Simulation summary

zinc-blende Sn0.5Ge0.5 by PBE (remark: doubtful) → density of states N(E) averaged over approximately EF ± 0.2 eV 0.040 states/eV per atom